Simulation summary

formula; symmetry; case; theory; remark; result; measured
rhombohedral Ni3Sn; R-3m; -; GGA-PBEsol; -; total magnetic moment per atom 0.3 μB/atom; -
monoclinic MgCuO2; Cm; -; GGA-PBE; -; total magnetic moment per atom 0.2 μB/atom; -
tetragonal Pd2LiBi; P4/mmm; 67% unlike-species pairs, P4/mmm ordering; GGA-PBE; doubtful: it includes the strain energy of another functional's geometry; energy relative to the Fm-3m ordering 38.37 meV per atom; -
cubic LiPtIn2; Fm-3m; -; GGA-PBE; -; bulk elastic modulus 84 GPa; -
monoclinic ordered Hf0.5Ti0.5O2; C2/m; uniaxial strain ∥ [010]: +3%, transverse dimensions constant; GGA-PBE; doubtful; orientationally averaged effective hole mass (harmonic average) 1.964 m0; -
tetragonal TiTaNbCo9; P4mm; +3% (110) biaxial strain; GGA-PBEsol; -; "lattice parameter along the a axis 3.592 Å; cell length c 11.00 Å; ρ 9.982 g/cc; mean nearest-neighbour distance 2.480 Å; minimum first-shell coordination distance d_min of Nb 2.480 Å; d_max from Nb to its first coordination shell 2.599 Å"; -
HfSnO4; P-4m2; -; SevenNet-0 (machine-learned potential); -; cell volume per atom 12 Å3/atom; -
ZrI4; P-43m; +2% biaxial strain in the (001) plane; LDA; -; cell volume per atom 43 Å3/atom; -
perovskite cesium cadmium fluoride; -; +2% (001) biaxial strain; r²SCAN; -; cell volume per atom 19 Å3/atom; -
monoclinic HfZrSe2Te2; Pm; -1% axial strain in the [010] direction; PBE+D3(BJ); -; "d_max from Zr to its first coordination shell 2.900 Å; average strain perpendicular to the loading direction 0.179 %"; -
orthorhombic Ti3MoAl8; Imm2; -2% axial strain in the [100] direction; GGA-PBEsol; -; "d_max from Al to its first coordination shell 2.901 Å; average strain perpendicular to the loading direction 0.720 %"; -
MgScGaSnN4; Pm; +3.6% biaxial strain in the (100) plane, other dimensions held; HSE06+D3(BJ)-ATM; -; computed minimum vertical band gap 2.092 eV; -
rutile SnO2; P42/mnm; -; LDA; -; bulk elastic modulus 213 GPa; bulk modulus 200 GPa (cassiterite, isothermal)
orthorhombic In2Ga2P3Sb; Cmm2; ordered variant in Ima2; PET-OMat-S+D3(BJ) (machine-learned potential); -; bulk elastic modulus 63 GPa; -
orthorhombic WTiO4; Cmmm; [100], [010] shear strain component = +3.38%; GGA-PBE; -; "mean density of states in a window of roughly ±0.2 eV centred on E_F 0.640 states/eV per atom; energy relative to the unstrained structure 1.725 meV per atom; τ 1.633 GPa"; -
rhombohedral PdNi; R-3m; -; SevenNet-l3i5 (machine-learned potential); -; cell volume per atom 13 Å3/atom; -